First-principles data

| compound | symmetry | system | functional | remark | result | expt. |
|---|---|---|---|---|---|---|
| wollastonite-2M (calcium metasilicate) | - | H in an interstitial position (H_i), under the most favorable growth conditions for the defect | r2SCAN with HSE06 band edges | - | formation energy with Fermi level in mid gap 1.04 eV | - |
| Ti3Sn2O10 | Cmm2, no. 35 | (1 1 0) surface plane, top layer 5 O, then Ti2Sn3, from the bulk band edges | DFT (r2SCAN) | - | ionization energy 7.95 eV | - |
| PrSn2 | Cmmm, no. 65 | (0 0 1) surface plane, top layer half a layer of Sn, then Pr2Sn | DFT (r2SCAN) | - | work function 3.97 eV | - |
| monoclinic ZrO2 | P21/c | Ge on Zr's site next to La on Zr's site | hybrid DFT (HSE06) | the host may rearrange around Ge_Zr–La_Zr(+1) | net spin moment (charge +1) 2 μB | - |
| tetragonal rutile tin dioxide | - | Pd incorporated on the Sn sublattice (Pd_Sn) | r2SCAN with HSE06 band edges | further charges may be stable | zero phonon line (electron capture at charge +1) 2.10 eV; relaxation energy (electron capture at charge +1) 0.47 eV; mean phonon energy (electron capture at charge +1) 72 meV; lower bound on the Huang Rhys factor (electron capture at charge +1) 6.5; classical barrier to nonradiative capture (electron capture at charge +1) 1.44 eV; emission peak if radiative (electron capture at charge +1) 1.64 eV | - |
| SrLa2WO7 | P21/c, no. 14 | La and Sr on each other's sites, charge: 0 | DFT (r2SCAN) | - | energy to exchange two nearby atoms 0.69 eV | - |
| Cu2ZnSiS4 | Pmn21 | - | DFT (r2SCAN) | - | energy above hull 0.0 meV/atom; cohesive energy 3.90 eV/atom; density 4.04 g/cm³ | density = 3.97 g/cm³ (orthorhombic wurtz-stannite, calculated from X-ray cell) |
| PdSeO4 | C2/c | N on O's site, site 8f at 0.02 0.23 0.08 | r2SCAN with HSE06 band edges | - | unpaired electrons (charge +1) 0.00; unpaired electrons (charge 0) 1; unpaired electrons (charge -1) 0.00 | - |
| Te2SeO7 | Pmn21, no. 31 | Al incorporated on the Te sublattice (Al_Te) | r2SCAN+rVV10 with HSE06 band edges | further charges may be stable | transition level above valence band (-1/-3) 2.10 eV; transition level below conduction band (-1/-3) 2.45 eV | - |
| IGZO | P2/m, no. 10 | N–N defect pair (N_O–N_O), long-range-ordered alloy | PBE0 | N_O–N_O(+3) may not be converged; the host may rearrange around N_O(+3); N_O(+3) may not be converged | binding energy (positive if they attract) (N_O(0) + N_O(+3) → N_O–N_O(+3)) 3.36 eV | - |
| calcium scandate | Fd-3m, no. 227 | native Sc interstitial (Sc_i) | r2SCAN with HSE06 band edges | further charges may be stable | emission width at 300 K (hole capture at charge +2) 0.64 eV | - |
| Tb3Ru2Ge3 | Cmcm, no. 63 | (0 1 0) surface plane, top layer 2 Tb, then 2 Ge | DFT (r2SCAN) | - | outer atoms move out from slab middle (Tb) -0.20 Å | - |